Computed values

Q: What does rev-vdW-DF2//r²SCAN+rVV10 give for the reaction Pb (adatom) + Ge (top layer) → Pb (top layer) + Ge (adatom) (an adatom's exchange into the top layer) on clean (001) surface of germanium with 2×1 periodicity (2.56 nm² supercell) (remark: not checked against measurements)?
A: The activation barrier is 1.11 eV and the reverse barrier is 0.90 eV.

Task: estimate the r²SCAN ΔSCF on r²SCAN+rVV10 geometries result for a C atom (bonded to H and 2 O) of intact adsorbed HCOOH on (010) β-Ga₂O₃ hydroxylated to 5.8 bridging and 5.8 terminal OH/nm² (adsorbate coverage of 0.73 per nm²) (remark: not checked against measurements; partly dissociated, with a bond stretched by over 18%; at best metastable, as a reacted form is lower; less sure, as electrons probably drifted into a level that the hole pulls down).
Answer: core-level C 1s binding-energy shift (relative to C bonded to H and 2 O in gaseous HCOOH) -1.40 eV and final-state (screening) part of the C 1s shift (relative to C bonded to H and 2 O in gaseous HCOOH) -1.99 eV

Task: estimate the TASK on r²SCAN geometries result for β-Ga2O3 (C2/m) with Re on 8.33% of the Ga sites (3.2×10²¹ cm⁻³) (periodic array of neutral dopants, site beside 6 O, at the undoped r2SCAN lattice, no spin-orbit coupling) (remark: not checked against measurements).
Answer: mean energy of the majority-spin Re d level in the conduction band (above the valence band edge) 7.49 eV, bottom of the majority-spin Re d level in the conduction band (above the valence band edge) 6.67 eV, top of the majority-spin Re d level in the conduction band (above the valence band edge) 8.31 eV, filling of the majority-spin Re d level in the conduction band 0.0 % and share on Re of the majority-spin Re d level in the conduction band 39 %

Task: estimate the optB88-vdW//rev-vdW-DF2 result for CO adsorbed on Si-terminated MnP-type RhSi(011) (axes b < a < c) precovered with 2.5 Cl per nm² (supercell area of 1.58 nm²) (remark: the same calculation in rev-vdW-DF2 missed its lab check on clean surfaces).
Answer: adsorption energy (negative if bound) -1.30 eV and change in adsorption energy from the clean surface (positive if weaker) -0.06 eV

Task: estimate the CCSD(T)//ωB97X-D3(BJ) result for the gas-phase dissociative ionization e⁻ + MoOCl(NMe2) → MoOCl + NMe2⁺ (rearranged) + 2 e⁻ (remark: not checked against measurements; some of this molecule's thresholds have a large triples correction; a ground state's spin is unsure).
Answer: thermochemical threshold energy at 0 K 9.13 eV

Q: What does ωB97M-V//r²SCAN+rVV10 give for the reaction Al(dmae)2* + F* → Al vacancy + AlF(dmae)2(g) (dmae = 2-dimethylaminoethoxide) at a top Al atom (originally bonded to 3 F and 3 O) on surface-fluorinated α-Al₂O₃(0001), 10.2 F nm⁻² (on a reconstructed surface, cell area 1.37 nm²) (remark: not checked against measurements; the surface has many rebuilt forms, and lower ones may exist)?
A: The desorption energy of the etch product is 6.60 eV.

Task: estimate the PBEsol ΔSCF on r²SCAN+rVV10 geometries result for a Cl atom (in C2H3Cl2HfO2; bonded to Hf; one of 2 alike) of the adsorbed product of the step O-HfCl3* + AcOH → O-HfCl2(OAc)* + HCl (earlier: HfCl4 binds at O-H and loses Cl as HCl) on OH-terminated α-cristobalite SiO₂(101) bearing 4.9 single Si–OH groups per square nanometer (adsorbate coverage of 0.61 per nm²) (remark: its lab check passed, but had no case like this; the product may have lower forms).
Answer: core-level Cl 2p3/2 binding energy (from the vacuum level of the adsorbate-free surface, calibrated to one measured line) 204.77 eV

Task: estimate the ωB97M-V/SMD//B3LYP-D4 result for the SiF₃-NHSiH₃ + HF reaction in water (Si–N bond breaking, silicon nitride cluster model) (no added explicit waters, c(etchant) = 1 mol dm⁻³, via an associative pathway) (remark: this method missed its lab check; ωB97M-V's Si-N barriers are far below those from measured etch rates).
Answer: Gibbs energy barrier at 25 °C (largest rise from the reactants or any minimum reached first) 82.3 kJ/mol, log10 of the Eyring rate per bond in s⁻¹ (25 °C, 1 mol/L of etchant) -1.6 and log10 of the second-order Eyring rate constant per bond in L mol⁻¹ s⁻¹ (25 °C, dilute limit) -1.6